Simulation summary

Compound	Case	Theory	Remark	Result
GaAs (F-43m) with P on 6.25% of the As sites (1.4×10²¹ cm⁻³)	periodic array of neutral dopants, at the undoped r2SCAN lattice, no spin-orbit coupling	TASK on r2SCAN geometries	not checked against measurements	number of free carriers per dopant in the host's bands 0.00
MgZnO2 (Pmc21) with Sn on 12.5% of the Zn sites (2.6×10²¹ cm⁻³)	ordered alloy, periodic array of neutral dopants, at the undoped r2SCAN lattice, no spin-orbit coupling	LAK on r2SCAN geometries	not checked against measurements; the host is distorted throughout the cell; one dopant per cell can't show mixed charge states	number of free carriers per dopant in the host's bands 0.00
3C-SiC (space group F-43m) doped with 1.5×10²¹ cm⁻³ Pb occupying 3.12% of the Si sites	periodically repeated neutral dopants, lattice constants fixed at the undoped r2SCAN values, no SOC	HSE06 on r2SCAN geometries	not checked against measurements	number of free carriers per dopant in the host's bands 0.00; calculated band gap of the undoped host 2.223 eV; calculated gap between the doped cell's filled and empty bands (at the sampled k-points) 2.223 eV
β-Ga2O3 (C2/m) with La on 8.33% of the Ga sites (3.2×10²¹ cm⁻³)	periodic array of neutral dopants, site beside 6 O, at the undoped r2SCAN lattice, no spin-orbit coupling	HSE06 on r2SCAN geometries	not checked against measurements; the host is distorted throughout the cell	number of free carriers per dopant in the host's bands 0.00
diamond (Fd-3m) with Si on 0.781% of the C sites (1.4×10²¹ cm⁻³)	periodic array of neutral dopants, at the undoped r2SCAN lattice, no spin-orbit coupling	TASK on r2SCAN geometries	not checked against measurements	number of free carriers per dopant in the host's bands 0.00
2H-WSe2 (P63/mmc) with Os on 4.17% of the W sites (6.7×10²⁰ cm⁻³)	bulk layered crystal, periodic array of neutral dopants, at the undoped r2SCAN+rVV10 lattice, site symmetry mm2, no spin-orbit coupling	HSE06 on r2SCAN+rVV10 geometries	not checked against measurements; one dopant per cell can't show mixed charge states	number of free carriers per dopant in the host's bands 0.00
anatase TiO₂ (I41/amd) doped with Sn on 3.12% of the Ti sites (9.1×10²⁰ cm⁻³)	periodically repeated neutral dopants, lattice constants fixed at the undoped r2SCAN values, no SOC	r²SCAN	not checked against measurements	number of free carriers per dopant in the host's bands 0.00
GaN:Bi (P6₃mc) with [Bi] = 6.1×10²⁰ cm⁻³ (1.39% of N sites)	periodically repeated neutral dopants, lattice constants fixed at the undoped r2SCAN values, no SOC	LAK on r2SCAN geometries	not checked against measurements	number of free carriers per dopant in the host's bands 0.00
2H-MoS₂ (P63/mmc) with 6.25% of the S atoms replaced by O (2.3×10²¹ cm⁻³)	neutral dopants periodically arranged in the layered bulk, cell fixed to the undoped r2SCAN+rVV10 one, spin-orbit interaction omitted	TASK on r2SCAN+rVV10 geometries	not checked against measurements	number of free carriers per dopant in the host's bands 0.00
Ga-site-doped InGaZnO₄ (R3m, B/(B + Ga) = 6.25 at.%, N_B = 7.7×10²⁰ cm⁻³)	crystal with separate Ga and Zn layers, neutral dopants in a periodic supercell, undoped r2SCAN lattice parameters, Cs site symmetry, without SOC	r²SCAN	not checked against measurements	number of free carriers per dopant in the host's bands 0.00
ZnO (P63mc) with Mn on 2.78% of the Zn sites (1.2×10²¹ cm⁻³)	periodic array of neutral dopants, at the undoped r2SCAN lattice, no spin-orbit coupling	LAK on r2SCAN geometries	not checked against measurements; one dopant per cell can't show mixed charge states	number of free carriers per dopant in the host's bands 0.00
hexagonal 2H-MoTe₂ (P63/mmc) with Te sites 2.08% occupied by Br (5.4×10²⁰ dopants/cm³)	layered bulk, q = 0 dopants in a periodic supercell, cell fixed at the host r2SCAN+rVV10 lattice, dopant site m, spin-orbit coupling not included	r2SCAN on r2SCAN+rVV10 geometries	not checked against measurements; another form is close in energy, and other methods may prefer it; one dopant per cell can't show mixed charge states	number of free carriers per dopant in the host's bands 0.00